{"formula": "As4Ga3In", "sg": "Cc, No. 9", "xc": "PBE", "remark": "doubtful: it includes the strain energy of another functional's geometry", "E − E(Cm order, 42% unlike pairs) [meV atom⁻¹]": -2.263}